| formula | space group | system | functional | result | experiment |
|---|---|---|---|---|---|
| CuAu-ordered Ga2PAs | P-4m2 | - | DFT (PBE) | a-axis lattice constant 3.975 Å; c 5.627 Å; ρ_calc 4.582 g/cm^3; avg. NN distance rNN 2.421 Å; Ga–neighbour distance averaged over the 4 closest atoms 2.435 Å | - |
| TaMo4 | I4/m | Hf substituting for Ta, 1 in 5 | DFT-LDA | a-axis lattice constant 7.036 Å; c 3.146 Å; average bond length at the dopant site (8 nearest neighbors) 2.763 Å; relative variation of the volume per atom 0.468 % | - |
| 2H-WSe2 | P6_3/mmc | Ta replacing W, doped with 12.5% tantalum and biaxially strained by +0.8% in the (0001) plane | PBE+D3(BJ) | a-axis lattice constant 3.307 Å; c 12.65 Å; average bond length at the dopant site (6 nearest neighbors) 2.564 Å; relative variation of the volume per atom -0.755 % | - |
| AlSb | P1 | - | DFT (PBEsol) | a-axis lattice constant 3.901 Å; unit-cell edge length b 5.816 Å; c 10.44 Å | - |
| Ni2Ge | Pnma | - | DFT (PBE) | a-axis lattice constant 5.158 Å; unit-cell edge length b 3.839 Å; c 7.274 Å | - |
| BaCa3Zn2N4 | Amm2 | C substituting for N (site 2 of 4), 1 in 12 | DFT (PBE) | a-axis lattice constant 5.310 Å; unit-cell edge length b 5.390 Å; c 12.77 Å; avg. dopant–NN distance 1.875 Å; relative variation of the volume per atom 0.314 % | - |
| GeSi7 | R3 | - | r2SCAN meta-GGA | a-axis lattice constant 9.448 Å; c 5.778 Å | - |
| Mo4NbTaP6 | Cm | - | r2SCAN meta-GGA | a-axis lattice constant 11.31 Å; unit-cell edge length b 6.449 Å; c 5.660 Å | - |
| 1T-VTe2 | - | - | PBE+D3(BJ) | a-axis lattice constant 3.571 Å; c 6.332 Å; ρ_calc 7.272 g/cm^3; avg. NN distance rNN 2.674 Å; mean spacing of neighbouring layers 6.332 Å | a = 3.689, c = 6.405 Å (CdI2 type) |
| AlBN2 | P3m1 | Ge replacing B, 1 in every 9 substituted | DFT (PBEsol) | a-axis lattice constant 2.911 Å; c 4.678 Å; avg. dopant–NN distance 1.878 Å; relative variation of the volume per atom 4.545 % | - |
| rutile-type CoF2 | - | Al replacing Co, -1.6% biaxial strain in the (001) plane, 1/8 doping | DFT (PBEsol) | a-axis lattice constant 4.542 Å; c 3.198 Å; average bond length at the dopant site (6 nearest neighbors) 1.821 Å; relative variation of the volume per atom -1.207 % | - |
| CrNbS2Se2 | P2/m | - | rev-vdW-DF2 | a-axis lattice constant 5.791 Å; unit-cell edge length b 3.399 Å; c 5.958 Å; ρ_calc 5.198 g/cm^3; avg. NN distance rNN 2.430 Å; β angle of the conventional unit cell 91.04 degrees | - |
| Al6ZrHf | I4mm | Sc replacing Hf, Sc doping level: 11.1% | DFT (PBEsol) | a-axis lattice constant 3.981 Å; c 17.11 Å; average bond length at the dopant site (12 nearest neighbors) 2.881 Å; relative variation of the volume per atom 0.123 % | - |
| SiGe | P3m1 | - | r2SCAN meta-GGA | a-axis lattice constant 3.906 Å; c 6.450 Å | - |
| Ni2CuInSb | P3m1 | - | DFT (PBEsol) | a-axis lattice constant 4.155 Å; c 5.209 Å | - |
| GaInSe2 | P3m1 | - | PBE+D3(BJ) | a-axis lattice constant 3.893 Å; c 16.25 Å; ρ_calc 5.333 g/cm^3; avg. NN distance rNN 2.570 Å; mean spacing of neighbouring layers 8.125 Å | - |